Simulation summary

compound  theory  energy from the start [eV]
Si: the Si(001) surface with 1 Cl and 2 Ge added, structure 4edf49  DFT-r2SCAN  -1.47